DFT results

Task: estimate the HSE06@PBE result for tetragonal HfN$_{8}$Si$_{5}$ in I$\bar{4}$.
Answer: calculated smallest direct gap 4.872 eV

Task: estimate the DFT (PBE) result for orthorhombic Fe$_{2}$Ni$_{3}$Pd$_{2}$Ru in Pmm2.
Answer: crystallographic density D$_{x}$ 9.768 g/cm^3, mean nearest-neighbour (NN) spacing 2.534 angstrom, lattice parameter a 3.729 angstrom, lattice constant b 3.807 angstrom, lattice parameter c 7.205 angstrom and ⟨d$_{NN}$⟩ (Ru site, 12-fold coordination) 2.669 angstrom

Task: estimate the DFT (PBE) result for PbSi2 in C2/m.
Answer: density of states within about 0.2 eV of the Fermi energy 0.095 states/eV per atom

Q: What does DFT (PBEsol) give for alpha-Al2O3 in R-3c?
A: The CBM effective mass is 0.38 m_0.

Task: estimate the HSE06@PBE result for monoclinic AlGaSb$_{2}$ in Cm (under uniaxial strain of +3% in the [010] direction).
Answer: calculated smallest direct gap 0.867 eV

Q: What does hybrid DFT (HSE06) give for tetragonal AsIn$_{3}$P$_{2}$ in I$\bar{4}$m2 (+1.6% biaxial strain parallel to (100))?
A: The calculated bandgap is 0.80 eV.

Q: What does DFT (PBEsol) give for rhombohedral magnesium metastannate (MgSnO$_{3}$) in R3c (under uniaxial strain of -1% in the [0001] direction)?
A: The lattice parameter a is 5.268 angstrom, the lattice parameter c is 13.90 angstrom, the crystallographic density D$_{x}$ is 5.694 g/cm^3, the mean nearest-neighbour (NN) spacing is 2.038 angstrom, the distance from oxygen to the closest atom in its first coordination shell is 2.037 angstrom and the longest O–neighbour distance in the first coordination sphere is 2.172 angstrom.

Q: What does DFT (r2SCAN) give for Heusler AlCo$_{2}$V (remark: without LO-TO splitting)?
A: The highest optical phonon frequency at Γ is 364 cm⁻¹.

Task: estimate the ADP (force field) result for cubic nickel (Ni) in Im$\bar{3}$m.
Answer: energy relative to fcc 67.29 meV atom⁻¹

Q: What does WC give for tetragonal Li$_{2}$Nb$_{2}$O$_{7}$Pb in I4/mmm?
A: The CBM effective mass is 0.42 m_0.

Q: What does DFT (PBEsol) give for monoclinic As$_{3}$B$_{4}$Sb in Cm (-1% biaxial strain parallel to (001))?
A: The average volume per atom is 14.4 Å3/atom.

Q: What does DFT (PBE) give for orthorhombic PdS2 in Pbca?
A: The density of states within about 0.4 eV of the Fermi energy is 0.169 states/eV per atom.

Q: What does rev-vdW-DF2 give for hexagonal BInN$_{2}$ in P$\bar{6}$2m?
A: The calculated bandgap is 1.05 eV.

Task: estimate the DFT-LDA result for stannite-type CuGaS$_{4}$Zn$_{2}$ (under uniaxial strain of +0.75% in the [001] direction).
Answer: energy relative to the unstrained structure 0.219 meV atom⁻¹ and axial stress under uniaxial loading (tensile positive) 0.514 GPa

Task: estimate the PET-OMAD-S (machine-learned potential) result for orthorhombic AuBrClIn in Amm2 (remark: doubtful: it includes the strain energy of another functional's geometry).
Answer: enthalpy of formation -0.43 eV/atom

Q: What does PBE+U give for monoclinic B$_{2}$Ni$_{2}$O$_{7}$Sr in C2?
A: The average volume per atom is 14.9 Å3/atom.

Q: What does DFT (r2SCAN) give for orthorhombic NaNiO$_{4}$Ti in Imma?
A: The net spin moment is 0.14 μ_B/atom.

Task: estimate the optB88-vdW result for rhombohedral AlInO$_{3}$ in R32.
Answer: average volume per atom 11.0 Å3/atom

Q: What does PBE+U give for orthorhombic B$_{7}$Eu$_{3}$Nb in Cmcm?
A: The lattice parameter a is 3.582 angstrom, the lattice constant b is 16.87 angstrom and the lattice parameter c is 9.792 angstrom.

Q: What does RPBE give for PbTiO2S in P4mm?
A: The calculated bandgap is 1.28 eV.

Q: What does PBE0@PBE give for beta-Sn3N4 in P63/m?
A: The calculated smallest direct gap is 1.937 eV.
As measured, Sn3N4 (γ, spinel, Fd-3m) has a band gap of 1.55 eV.

Task: estimate the PET-OMat-S (machine-learned potential) result for B2NP in P3m1 (remark: without LO-TO splitting).
Answer: highest optical phonon frequency at Γ 960 cm⁻¹

Q: What does RPBE give for orthorhombic IrPt$_{7}$ in Cmmm?
A: The density of states within about 0.2 eV of the Fermi energy is 1.662 states/eV per atom.

Task: estimate the DFT (PBEsol) result for KLiMnS2 in I-4m2 (remark: not the ground state).
Answer: net spin moment 1.00 μ_B/atom

Q: What does PET-MAD-S 1.6 (machine-learned potential) give for monoclinic O$_{5}$SnW in Pc?
A: The average volume per atom is 13.6 Å3/atom.

Task: estimate the vdW-DF-C09 result for C11b CuHf$_{2}$ (+1.6% biaxial strain parallel to (001)).
Answer: calculated bandgap 0.00 eV

Task: estimate the PBEsol+U result for 1T-Li$_{2}$MnO$_{2}$ (remark: without LO-TO splitting).
Answer: highest optical phonon frequency at Γ 572 cm⁻¹

Q: What does hybrid DFT (HSE06) give for a nanosheet of Ge$_{2}$S$_{5}$SbSc (remark: doubtful)?
A: The CBM depth below vacuum is 4.26 eV.

Q: What does DFT (PBEsol) give for fcc potassium (remark: doubtful: the k-mesh, or the interpolation on it, may be too coarse)?
A: The density of states within about 0.2 eV of the Fermi energy is 0.763 states/eV per atom and the mean Fermi velocity ⟨v$_{F}$⟩ is 8.048 10⁵ m/s.

Task: estimate the DFT (PBE) result for orthorhombic Fe$_{3}$Li$_{4}$MoP$_{4}$ in Amm2.
Answer: lattice parameter a 3.679 angstrom, lattice constant b 7.499 angstrom, lattice parameter c 12.27 angstrom, crystallographic density D$_{x}$ 4.072 g/cm^3, mean nearest-neighbour (NN) spacing 2.383 angstrom and distance from phosphorus to the closest atom in its first coordination shell 2.225 angstrom

Task: estimate the DFT (r2SCAN) result for rhombohedral Cd$_{5}$S$_{2}$SeTe$_{2}$ in R3m (-2.25% axial strain along [0001] at fixed cross-section).
Answer: lowest zone-center optical phonon frequency (negative if imaginary) 19.77 cm⁻¹

Q: What does PBE+D3(BJ) give for Mo4S4Se3Te in P3m1?
A: The lattice parameter a is 3.236 angstrom, the lattice parameter c is 25.05 angstrom, the crystallographic density D$_{x}$ is 6.408 g/cm^3 and the mean nearest-neighbour (NN) spacing is 2.482 angstrom.